Calculated properties

We ran DFT (PBEsol) on Mg4Cd4S7Se (P3m1, no. 156) and found that its calculated bandgap energy is 1.69 eV. We ran r2SCAN meta-GGA on Ca3GeO5 (P-43m, no. 215) (-1.5% (001) biaxial strain) and found that its volume is 14.3 A^3/atom. We ran N12 on Cd2OSe (I-42d, no. 122) (pressure: 8 GPa) and found that its volume is 19.6 A^3/atom. We ran DFT-LDA on SeTe (C2/m) (-1% biaxial strain in the (001) plane) (remark: doubtful: it relaxed to a cell whose proportions differ from the given one's by over 8%) and found that its electronic density of states near the Fermi level (within about 0.2 eV) is 0.359 states/eV per atom, its average Fermi velocity is 7.858 10⁵ m/s, its strain energy Es is 0.871 meV per atom and its mean in-plane stress σ∥ (positive = tensile) is -0.557 GPa. When CdBe4S3Te2 (Imm2, no. 44) (strained +1.12% in shear between [001] and [100]) is calculated with r2SCAN meta-GGA, the harmonic mean of the directional hole effective masses is 0.456 m_e, the strain energy Es is 0.370 meV per atom and the shear stress is 0.543 GPa. We ran PET-MAD-S 1.6 (machine-learned potential) on Ba2Bi2O7 (C2/m, no. 12) (-3.6% (010) biaxial strain) and found that its strain energy Es is 8.295 meV per atom and its mean in-plane stress σ∥ (positive = tensile) is -1.761 GPa. We ran r2SCAN meta-GGA on Mo2RuNiSi2 (Ima2, no. 46) and found that its volume is 15.2 A^3/atom. When RuNi3Co3Al (R3m, no. 160) is calculated with r2SCAN meta-GGA, the E_form is -0.03 eV atom⁻¹. We ran DFT-LDA on GeTeF6 (R-3, no. 148) (pressure: 15 GPa) and found that its conduction-band effective mass is 0.88 m_e. We ran DFT (PBEsol) on HgZnS2 (P6_3mc, no. 186) and found that its mass density is 6.174 g/cc, its average distance from each atom to its closest neighbor is 2.376 Å, its a-axis length is 3.954 Å, its lattice parameter c is 13.11 Å and its avg. NN distance at the S site (4 neighbors) is 2.439 Å. We ran MACE-MPA-0 (machine-learned potential) on AgCO3 (R-3c) and found that its volume is 12.0 A^3/atom. When IrNi3Ag6Al2 (P3m1, no. 156) is calculated with PET-OMat-S (machine-learned potential), the frequency of the lowest Γ-point optical mode (negative values denote imaginary frequencies) is 27.89 1/cm. When InBN2 (P3m1, no. 156) is calculated with DFT-LDA (remark: doubtful: it includes the strain energy of another functional's geometry), the E_form is 0.52 eV atom⁻¹. We ran HSE06 hybrid DFT on Ca2Pd6Ga (C2/m, no. 12) (uniaxially strained by -1% along [100]) and found that its calculated bandgap energy is 0.00 eV. We ran DFT (PBEsol) on Mg2Zn2STe3 (R3m, no. 160) and found that its volume is 28.0 A^3/atom. When ScMn2Al4 (I4/mmm) (on the lattice of ScMn2Ga4) is calculated with MACE-MPA-0 (machine-learned potential), the Hill-averaged shear modulus GH is 59.07 GPa, the Hill-averaged Young's modulus is 141.8 GPa, the second-order elastic constant C11 is 172.2 GPa, the second-order elastic constant C12 is 89.79 GPa, the second-order elastic constant C13 is 13.14 GPa and the second-order elastic constant C33 is 152.0 GPa.